Simulation summary

When the CH3NC/Mo(111) adsorption system is calculated with rev-vdW-DF2, the net adsorbate charge (Bader partitioning of the electron density) is -1.32 e, the change in work function due to adsorption of one adsorbate per 1.2 nm² is -0.27 eV and the maximum harmonic vibrational wavenumber of the adsorbate is 3019 1/cm.
We ran PBEsol + Boltzmann transport with a constant mean free path on Zr3O [P6_322] (r²SCAN geometry) (remark: not checked against measurements) and found that its transverse orbital magnetoresistance Δρ/ρ at Bλ = 100 T nm (averaged over three axes) is 1.2 %, its transverse orbital magnetoresistance Δρ/ρ at Bλ = 1000 T nm (averaged over three axes) is 26 %, its orbital LMR at B × MFP = 100 T nm (mean of three axes) is 0.59 % and its orbital LMR at B × MFP = 1000 T nm (mean of three axes) is 9.9 %.
When SiH(NMe2)3 adsorbed on bare W(110) (0.88 intact molecules per nm²) is calculated with r2SCAN+rVV10 (remark: at best metastable, as a reacted form is lower in r2SCAN+rVV10), the shortest adsorbate–surface N–W distance is 2.27 Å, the largest change in Si-N bond length on adsorption is 0.152 Å, the largest change in Si-H bond length on adsorption is 0.045 Å and the largest change in C-N bond length on adsorption is 0.034 Å.
When the band of the rock of SiH2 bonded to Ge and Si (mixed with the rock of SiH3 bonded to Si; motion of the slab's own bonds; one mode per cell) at the reacting site after the step Si2H6(g) → Si2H5* + H* (at the two atoms of one dimer (bare Si and bare Ge)) on (2×1) Si(001) with H termination everywhere else (A_cell = 2.4 nm²) is calculated with PBEsol (remark: not checked against measurements; the product may have lower forms; less sure, as it couples to atoms that were held; rough, from few k-points), the sum of the two in-plane components of the infrared intensity per cell is 3.6 km/mol.
When a C atom (bonded to 3 H and N; 2.0 Å above the adsorbate-free surface's top heavy atom) of intact adsorbed SiMe3(NMe2) on β-Si3N4 (0001) surface without adsorbates (at a coverage of 0.67/nm²) is calculated with r2SCAN on r2SCAN+rVV10 geometries (remark: the surface is metastable, as it has a lower form; at best metastable, as a reacted form is lower), the Bader atomic charge q(C) in the electronic ground state is 0.25 e, the Bader charge of C with the core hole (hole charge included) is -0.82 e and the increase in the adsorbate's Bader electron population with the core hole (an overestimate of the charge transfer) is 0.14.
When the CH3N(CH)CH3/Cu(111) adsorption system is calculated with optB88-vdW//rev-vdW-DF2 (remark: the same calculation in rev-vdW-DF2 missed its lab check), the ΔE_form with CH4, NH3 and H2 gases as the energy reference is 3.43 eV.
We ran transition-state theory on r2SCAN+rVV10 on the reaction O-H* + HfI4 → O-HfI3* + HI at a full inhibitor layer of ethanol (bound by EtOH + OH* → C2H5O* + H2O; 5.9 per nm²), less one molecule per cell, on amorphous HfO2 with 6.7×10¹⁴ OH/cm² (supercell area 1.19 nm², p_gas = 10 Pa) (remark: not checked against measurements; a lower path may exist; an unconfirmed saddle; one patch of a glass that a learned potential made; with estimated vibrations) and found that its log10 of the net rate per site in s⁻¹ at 150 °C, for this reaction in the absence of competing ones is -9.7, its log10 of the net rate per site in s⁻¹ at 250 °C, for this reaction in the absence of competing ones is -8.2 and its log10 of the net rate per site in s⁻¹ at 350 °C, for this reaction in the absence of competing ones is -7.2.
When *CH3N(CH3)CH2CHN(CH3)CH3 → *CH3N(CH3)CH2CH + *N(CH3)2 on the Si-terminated (111) facet of CoSi2 is calculated with rev-vdW-DF2 (remark: not checked against measurements), the Δ_rE for separately adsorbed species is -0.97 eV.
When HCHO(ads) → HCO(ads) + H(ads) on NiAl(110) with mixed Al/Ni termination is calculated with harmonic transition-state theory on RPBE//rev-vdW-DF2, the log10 k_fwd (s⁻¹) at 200 °C is 7.2, the log10 k_fwd (s⁻¹) at 300 °C is 8.3, the log10 k_fwd (s⁻¹) at 400 °C is 9.1, the log10 of the backward rate constant in site⁻¹ s⁻¹ at 300 °C and unit coverages is 7.9 and the log10 γ at 300 °C, γ = reaction probability per gas-surface collision is -6.0.
When C2H2 adsorbed on bare anatase TiO2(101) (coverage 0.86 per nm², intact) is calculated with r2SCAN+rVV10 (remark: some Bader basins are ill defined), the Bader net charge on the adsorbed molecule or its fragments is 0.05 e.
We ran CCSD(T)//ωB97X-D3(BJ) on the gas-phase dissociative ionization e⁻ + TiCl3(OH) → TiCl3 + OH⁺ + 2 e⁻ (remark: not checked against measurements; some of this molecule's thresholds have a large triples correction) and found that its thermochemical onset at 0 K is 17.46 eV.
We ran HSE06 on Zn_Si in alpha-quartz silica [P3_221] (energetically preferred configuration in each charge state) (remark: the supercell may bias an open shell's anisotropy; it may have changed its form; not checked against measurements) and found that its Fermi level above E_V at which the stable charge state changes between -1 and -2, with +2% biaxial strain in the (001) plane is 3.229 eV.
When Te(iPr)2 adsorbed on hydroxylated α-Al2O3(0001), with 15.3 bridging OH per nm² (0.73 intact molecules per nm²) is calculated with r2SCAN+rVV10, the Bader net charge on the adsorbed molecule or its fragments is 0.04 e and the adsorbate-induced shift of the vacuum level is -0.06 eV.
When the reaction O-H* + TiCl4 → O-TiCl3* + HCl (first ligand exchange) on monoclinic ZrO2(-111) ALD starting surface with 4.5 bridging hydroxyls (OH) per nm² (lateral cell area of 1.33 nm²) is calculated with r2SCAN+rVV10, the zero-point vibrational energy (ZPVE) correction to the barrier height, measured from the adsorbed state is -0.06 eV, the zero-point vibrational contribution to the energy of the activated complex, relative to the separated reactants is -0.04 eV, the ZPE correction to the adsorption energy of the unreacted adsorbed state is 0.02 eV and the zero-point energy correction to the reaction energy from the separated reactants to the separated products is -0.11 eV.
When the third transition state in the aqueous cleavage of the Hf-O bond of Hf(OH)2F-OHf(OH)3 (a cluster model of HfO2) by H2O2 (keeping its O-O bond) (3 further explicit waters, etchant at 1 mol/L, a path on which the metal first binds the new group; at this point: 2 H transfers) is calculated with ωB97M-V/SMD//B3LYP-D4, the Hf-O Wiberg bond order (bond to the leaving group) is 0.31, the IAO charge on the central Hf atom is 1.81 e and the IAO partial charge of the leaving oxygen atom is -0.76 e.
When the reaction Hf(HCl)(NH2)Cl3* → Hf(NH2)Cl3* + HCl* on Hf/N-terminated HfN(100) is calculated with r2SCAN+rVV10//rev-vdW-DF2 (remark: the same calculation in rev-vdW-DF2 missed its lab check; the program warned about an electronic state; freeing the products takes more than this barrier; a reactant or product has no intact minimum), the reaction barrier measured from the adsorbed reactant is 0.26 eV.